Calculated properties

We ran HSE06 ΔSCF on r2SCAN+rVV10 geometries on a surface O atom (bonded to H and Si, and to Zr of the adsorbate; level with the adsorbate-free surface's top heavy atom) beside the adsorbed product of the step Zr-O-H* + Hf(NMe2)4 → Zr-O-Hf(NMe2)3* + HNMe2 (earlier: ZrCl4 binds at O-H and loses Cl as HCl, then H2O replaces the grafted group's Cl with OH, releasing HCl (three times)) on α-cristobalite SiO2(101) with 4.9 single silanols per nm² (coverage 0.61 per nm²) (remark: its lab check passed, but had no case like this; the product may have lower forms) and found that its O 1s core-level binding energy (CLBE, from the surface's pre-adsorption vacuum level, aligned to one measured peak) is 539.42 eV and its O 1s chemical shift referenced to the substrate's own O 1s line is 1.47 eV.